With ωB97M-V/C-PCM//B3LYP-D4 with no outer waters, we obtain for the aqueous equilibrium [In(H2O)6]³⁺ + HO2⁻ ⇌ [In(HO2)(H2O)5]²⁺ + H2O (ligand, in any protonation state: peroxide) (remark: the same calculation in ωB97M-V/SMD missed its lab check) a log10 of the binding constant at 25 °C of 28.3. Calculations on the reaction of [Ag(H2O)5]⁺ with C3H3N2⁻ in water yielding dissolved [Ag(C3H4N2)(OH)] plus 4 H2O (ligand, in any protonation state: imidazole) with LC-ωPBE-D3(BJ)/SMD//B3LYP-D4 with no outer waters (remark: the same calculation in ωB97M-V/SMD missed its lab check; the method's mean absolute error on like measurements is 8.8 log units; a structure keeps a stray imaginary mode) yield a log10 of the binding constant at 25 °C of 18.0. Calculations on the reaction [Cu(NH3)(H2O)2]⁺ + NH3 ⇌ [Cu(NH3)2]⁺ + 2 H2O in water with PBE0-D3(BJ)/SMD//B3LYP-D4 with no outer waters (remark: the same calculation in ωB97M-V/SMD missed its lab check; the method's mean absolute error on like measurements is 8.8 log units) yield a log10 of the binding constant at 25 °C of 9.4. Calculations on the aqueous equilibrium [Cr(HO2)(H2O)5]²⁺ + HO2⁻ ⇌ [Cr(HO2)2(H2O)4]⁺ + H2O (ligand, in any protonation state: peroxide) with PBE0-D3(BJ)/SMD//B3LYP-D4 with no outer waters (remark: the same calculation in ωB97M-V/SMD missed its lab check; the method's mean absolute error on like measurements is 8.8 log units) yield a log10 of the binding constant at 25 °C of 19.1.